Calculated properties

When a Ga atom (bonded to 4 O; 1.98 Å from the defect) at an O vacancy holding one H (charge +1; as H on metal; the missing O was bonded to 1 In, 2 Ga and 1 Zn; nearest metals Ga at 2.0 Å, Ga at 2.0 Å, Zn at 2.1 Å, In at 2.4 Å and Zn at 3.7 Å) in reduced-density amorphous InGaZnO4 (ρ = 5.24 g cm⁻³) is calculated with r²SCAN (remark: not checked against measurements; a learned potential made the glass; the structure isn't a minimum in HSE06; without the cell's charged background, about 0.2 eV higher per unit of positive charge; with the core hole its sign may differ), the Ga 1s XPS binding energy shift (initial-state approximation) referenced to the mean of all Ga sites in the defect-free film is 0.13 eV and the Ga 1s binding energy shift without final-state effects, relative to the same atom in the absence of the defect is 0.04 eV.